DFT results

We ran rSCAN on Ga3B3As4Bi2 (P3m1) (keeping the Ga3B3As4Sb2 lattice) and found that its density of states within about 0.4 eV of the Fermi energy is 0.137 states/eV per atom.

When Ag2Sb2MnSe6 (C2) (ordered C2 structure with 67% unlike-atom pairs) is calculated with GGA-PBEsol, the density of states within about 0.4 eV of the Fermi energy is 0.336 states/eV per atom, the spin polarization P close to the Fermi level is 41.79 %, the highest spin magnetic moment among all atomic sites is 3.334 μ_B and the relative energy E_rel (reference: C2/m ordering) is 1.670 meV/atom.

We ran r²SCAN on V3WO8 (Cmmm) ((001) plane strained biaxially by +2%, remaining dimensions unchanged) and found that its density of states within about 0.4 eV of the Fermi energy is 0.344 states/eV per atom, its spin polarization P close to the Fermi level is 99.15 %, its highest spin magnetic moment among all atomic sites is 1.704 μ_B, its E(ε) − E(0) is 12.63 meV/atom and its direction-averaged in-plane stress σip (positive for tension) is 9.904 GPa.

We ran r²SCAN on AuPt9Mg2 (P4/mmm) and found that its density of states within about 0.4 eV of the Fermi energy is 0.740 states/eV per atom, its shear modulus (VRH average) is 68.10 GPa, its Hill Young's modulus EH is 185.0 GPa, its elastic stiffness c11 is 283.1 GPa, its elastic stiffness c12 is 189.3 GPa and its elastic stiffness c13 is 180.9 GPa.